| Compound | Space group | Case | Functional | Remark | BEEF-vdW sulfur adsorption energy E_ads [eV] |
|---|---|---|---|---|---|
| Ag3Sb | Pmmn | (0 0 1) surface, slab: large | BEEF-vdW, on RPBE's structures | - | -0.16 |
| Ag3In | P63/mmc | (10-10) surface, slab: large | BEEF-vdW, on RPBE's structures | relaxed again to a volume 8% larger than its try's | -0.52 |
| Pd21PtGe8Te6 | Cm | (0 0 1) surface, slab: large | BEEF-vdW, on RPBE's structures | - | -0.43 |